| crystal | case | functional | remark | quadrupole coupling eQVzz/h of ⁶⁹Ga [MHz] | field-gradient asymmetry η | net spin on the atom (in its Voronoi cell) [electrons] | net s spin on the atom (in its PAW sphere) [electrons] | net p spin on the atom (in its PAW sphere) [electrons] | net d spin on the atom (in its PAW sphere) [electrons] |
|---|---|---|---|---|---|---|---|---|---|
| wurtzite GaN | pair made of F replacing N and As replacing N, charge +1, spin 1/2, about C1 symmetry, nucleus: Ga with 3 N at 1.93 to 1.94 Å and 1 As at 2.31 Å, 3.69 Å from the atom with the most spin | HSE06 | this charge is never the stable one | 8.19 | 0.29 | 0.010 | 0.002 | 0.004 | 0.001 |